Simulation summary

Task: estimate the DFT (LDA) result for a N_O center (site 4 of 5) in In2GeSiO7 (space group #8) (site fraction 1/21).
Answer: calculated electronic gap between occupied and empty levels 0.955 eV

Task: estimate the DFT-HSE06 result for a V_Sb[0] center (site 2 of 5) in Al6Sb5As (space group #6) (simulation box of 24 atoms).
Answer: calculated electronic gap between occupied and empty levels 0.000 eV

Q: What does HSE06@PBE give for N substituting for O in alpha-Ga2O3 (space group R-3c) (16.7% N)?
A: The calculated electronic gap between occupied and empty levels is 1.846 eV, the cell spin magnetic moment is 1 μB and the highest spin moment of any atom is 0.279 μB.

Task: estimate the PBE0 result for a F_O center in dilithium cuprate (space group #71) (x_F = 25%).
Answer: calculated electronic gap between occupied and empty levels 1.089 eV, cell spin magnetic moment 1 μB and highest spin moment of any atom 0.355 μB

Q: What does DFT-PBEsol give for an In_Si center (next to 2 Ge and 2 Si) in ordered Si0.5Ge0.25Sn0.25 (space group #25) (site fraction 1/16)?
A: The calculated electronic gap between occupied and empty levels is 0.000 eV.

Q: What does AM05 give for a V_As[0] center in InGaAsBi (space group #160) (simulation box of 28 atoms)?
A: The calculated electronic gap between occupied and empty levels is 0.000 eV.

Q: What does DFT (LDA) give for Sn substituting for Sb (site 1 of 5) in Ga4AlSb5 (space group Cm) (1 in 15)?
A: The calculated electronic gap between occupied and empty levels is 0.000 eV.

Q: What does DFT-HSE06 give for a S_Te[0] center in Hg3S2Te (space group #156) (simulation box of 24 atoms)?
A: The calculated electronic gap between occupied and empty levels is 0.000 eV.

Task: estimate the DFT-PBEsol result for a neutral Si vacancy (site 12 of 15) in GeSi15 (space group Cm) (48-atom cell) (remark: doubtful: the moment doesn't fit the electron count, so bands are partly filled on this k-mesh).
Answer: calculated electronic gap between occupied and empty levels 0.000 eV

Task: estimate the PBE+D3(BJ) result for Sn substituting for As in In2PAs (space group R3m) (1 in 7).
Answer: calculated electronic gap between occupied and empty levels 0.000 eV

Q: What does WC give for Pb3Se2Te (space group C2/m)?
A: The calculated electronic gap between occupied and empty levels is 0.141 eV.

Task: estimate the DFT-PBEsol result for a Sn_Ga center in CuAu-ordered Ga0.5In0.5Sb (space group #115) (x_Sn = 12.5%).
Answer: calculated electronic gap between occupied and empty levels 0.000 eV

Q: What does B3LYP give for a V_Te[0] center in Zr3Te2S (space group #155) (simulation box of 24 atoms)?
A: The calculated electronic gap between occupied and empty levels is 0.000 eV.

Task: estimate the optB88-vdW result for a Li_i[0] center in CdZn5O6 (space group #156) (simulation box of 36 atoms).
Answer: calculated electronic gap between occupied and empty levels 0.000 eV

Q: What does r²SCAN+rVV10 give for a V_Si[0] center (site 4 of 5) in SnSi5 (space group #156) (simulation box of 24 atoms)?
A: The calculated electronic gap between occupied and empty levels is 0.000 eV.

Task: estimate the DFT-PBEsol result for a N_O center in Mg3O2Se (space group #164) (site fraction 1/8).
Answer: calculated electronic gap between occupied and empty levels 0.000 eV